{"compound": "GaTi3Zr3Sb2", "space_group": "P-62m", "system": "Pb replacing Sb, sublattice concentration 1/6", "method": "optB88-vdW", "remark": "doubtful: it includes the strain energy of another functional's geometry", "substitution energy [eV]": 1.57}
{"compound": "Zr6Bi2As", "space_group": "P31m", "system": "Y substituting for Zr (11-fold site), 1 in 18", "method": "HSE06", "substitution energy [eV]": -0.46}